DFT results

With DFT-LDA, we obtain for SnSi2O6 (space group C2) a shortest distance from O to its first shell of neighbours of 1.614 Å and a longest distance from O to its first shell of neighbours of 1.633 Å. With DFT (PBEsol), we obtain for NbTaO₅ (space group P2₁/m, monoclinic) a shortest distance from O to its first shell of neighbours of 1.799 Å and a longest distance from O to its first shell of neighbours of 2.194 Å.